Simulation summary

formula, system, functional, remark, relative energy (polar phase set to zero) [meV per 4-atom cell]
monolayer GeS in the SnS structure, "at +2% biaxial strain, in a form with the cell's two metals shifted opposite ways, on the polar form's lattice", r2SCAN+rVV10, not checked against measurements, 242.75